* tetragonal indium telluride In$_{2}$Te$_{3}$ in I4$_{1}$md, No. 109: HSE06 hybrid DFT electronic part of the relative permittivity (ε$_{el}$) 6.38, index of refraction 2.53, refractive index anisotropy (Δn) 0.097, reflectance R (hν < E$_{g}$) 0.187, electronic polarisability 31.0 Å³ per formula unit